| Crystal | Symmetry | Case | Theory | Remark | Formation energy E_f [eV] |
|---|---|---|---|---|---|
| YRh₅SnP₂ | P4/mmm | neutral Nᵢ center, vs. pure elements, 36 atoms/cell | HSE06 | doubtful: it includes the strain energy of another functional's geometry | 0.54 |
| BaMnS₂O₈ | R3̄ | neutral V_O center (3-fold site), vs. pure elements, 36 atoms/cell | r2SCAN+rVV10 | doubtful: it includes the strain energy of another functional's geometry | 3.18 |
| Ca₃TlN | Pm3̄m | neutral Ca_Tl center, vs. pure elements, 40 atoms/cell | HSE06 | doubtful: it includes the strain energy of another functional's geometry | 1.59 |
| ScPd₅S | P4/mmm | neutral V_Pd center (11-fold site), vs. pure elements, 28 atoms/cell | HSE06 | doubtful: it includes the strain energy of another functional's geometry | 1.19 |
| Cd₅ZnSe₆ | P3m1 | neutral Seᵢ center, vs. pure elements, 36 atoms/cell | PBEsol | - | 0.92 |
| ordered Hf₀.₆Zr₀.₄C | I4/mmm | neutral Hᵢ center, vs. pure elements, 50 atoms/cell | SG4 | doubtful: it includes the strain energy of another functional's geometry | 0.54 |
| MnCo₅Ni₂ | P4/mmm | neutral V_Ni center (next to 12 Co), vs. pure elements, 32 atoms/cell | PBEsol | - | 2.00 |
| MgMo₂Si₂ | P4/mbm | neutral V_Mo center, vs. pure elements, 30 atoms/cell | r2SCAN | - | 2.13 |
| Mg₂Pb₅S₅Se₂ | Cm | neutral Se_Pb center (site 5 of 5), vs. pure elements, 42 atoms/cell | r2SCAN | - | 2.45 |
| InGa₂Al₂P₅ | Cm | neutral V_P center (next to 1 Al, 1 Ga and 2 In), vs. pure elements, 30 atoms/cell | HSE06 | doubtful: it includes the strain energy of another functional's geometry | 3.15 |
| YSc₄AlN₆ | Pm | neutral V_Sc center (site 2 of 4), vs. pure elements, 24 atoms/cell | AM05 | doubtful: it includes the strain energy of another functional's geometry | 9.42 |
| HfPd₁₄Al | P4/mmm | neutral Cᵢ center, vs. pure elements, 32 atoms/cell | PBEsol | - | 0.65 |
| Ca₃MgO₄ | P4/mmm | neutral V_O center (next to 2 Ca and 4 Mg), vs. pure elements, 32 atoms/cell | MACE-MPA-0 (machine-learned potential) | - | 6.05 |
| Ta2WMoS8 | P3m1 | neutral Mo-on-Ta antisite (site 1 of 2), 48-atom cell, from the pure elements | HSE06+D3(BJ) | doubtful: it includes the strain energy of another functional's geometry | 0.63 |
| K₄ThO₄ | C2/m | neutral V_K center (5-fold site), vs. pure elements, 27 atoms/cell | r2SCAN | - | 3.02 |
| Ca₂TiO₄ | Fddd | neutral Ti_Ca center, vs. pure elements, 28 atoms/cell | SCAN+rVV10 | doubtful: it includes the strain energy of another functional's geometry | 2.73 |
| VSb₂Se₄ | C2/m | neutral Vac_Sb center (site 1 of 2), vs. pure elements, 28 atoms/cell | HSE06 | doubtful: it includes the strain energy of another functional's geometry | 1.36 |
| SbS | P3̄m1 | neutral Sb_S center (site 3 of 3), 36-atom simulation cell, Sb-rich chemical potentials | r2SCAN+D3(BJ) | - | 1.07 |
| GdFe₂B₂ | I4/mmm | neutral V_Fe center, vs. pure elements, 25 atoms/cell | r2SCAN | doubtful: it includes the strain energy of another functional's geometry | 2.59 |
| CdI₂ | - | neutral V_I center in a sheet, 36-atom simulation cell, I-rich chemical potentials | PBEsol | - | 2.63 |
| CsRbTe3 | Cc | neutral Rb interstitial, 30-atom cell, from the pure elements | LDA | doubtful: it includes the strain energy of another functional's geometry | -0.40 |
| In₆P₃AsSb₂ | Pm | neutral As_In center (site 4 of 6), vs. pure elements, 24 atoms/cell | PBEsol | - | 1.45 |
| Ag₆InGa₈ | R3̄ | neutral V_Ag center, vs. pure elements, 30 atoms/cell | BEEF-vdW | doubtful: it includes the strain energy of another functional's geometry | 0.07 |
| Mg₂LaSi₂ | I4/mmm | neutral La_Mg center, vs. pure elements, 25 atoms/cell | LAK | doubtful: it includes the strain energy of another functional's geometry | 1.09 |
| ordered Cd₀.₁₂₅Zn₀.₈₇₅O | P3m1 | neutral V_O center (site 1 of 8), vs. pure elements, 48 atoms/cell | MACE-MPA-0 (machine-learned potential) | - | 4.32 |
| CsCuSe₄ | P2₁2₁2₁ | neutral Cuᵢ center, vs. pure elements, 48 atoms/cell | vdW-DF3-opt1 | doubtful: it includes the strain energy of another functional's geometry | 0.48 |
| MgSc₁₄Hf | P4/mmm | neutral V_Sc center (site 3 of 5), vs. pure elements, 32 atoms/cell | MACE-MPA-0 (machine-learned potential) | - | 1.69 |
| RhCo₂ | Fd3̄m | neutral V_Co center, 24-atom simulation cell, Co-rich chemical potentials | r2SCAN | - | 1.16 |
| Hf₃S₄Se₂ | P31m | neutral V_S center (site 1 of 2), vs. pure elements, 27 atoms/cell | PET-OMAD-S+D3(BJ) (machine-learned potential) | - | 3.77 |
| Hf4TaC3N2 | Cm | neutral N vacancy (next to 4 Hf and 2 Ta), 30-atom cell, from the pure elements | r2SCAN | doubtful | 3.03 |
| InAl9Sb10 | P1 | neutral Sb vacancy (site 3 of 10), 40-atom cell, from the pure elements | PBEsol | - | 3.02 |
| NbW₃S₂Se₆ | Imm2 | neutral Se_S center, vs. pure elements, 24 atoms/cell | rev-vdW-DF2 | doubtful: it includes the strain energy of another functional's geometry | 0.69 |